r2SCAN molecular dynamics predicts that the recoil ejection of SiBr3 from the surface of initially clean asymmetric-dimer Si(100)-p(2×2) with Br added to a coverage of 13.5 × 10¹⁴ atoms/cm² (recoil: 2.562 eV to whole SiBr3, direction: outward normal, surface attachment: 1 Si-Si bond, depth of group's Si below highest atom: 2.04 Å, cell: 1.18 nm², temperature: 0 K, one trajectory) has a gain in potential energy (at 739.12 fs) of 2.00 eV.

r2SCAN molecular dynamics predicts that the recoil ejection of Hf from the surface of initially bare monoclinic HfO2(-111), then modified (O replaced by S: 6.9 per nm²) (kick along the outward normal to the Hf atom, which has 5 Hf-S bonds to the surface and lies 1.21 Å below the highest atom, 1.31 nm² cell at 0 K, one trajectory after a recoil of 16.09 eV) has a gain in potential energy (at 13.99 fs) of 1.40 eV, a gain in potential energy (at 25.63 fs) of 2.27 eV, a gain in potential energy (at 40.42 fs) of 3.58 eV, a gain in potential energy (at 53.45 fs) of 4.84 eV, a gain in potential energy (at 70.38 fs) of 5.45 eV and a gain in potential energy (at 88.38 fs) of 6.63 eV.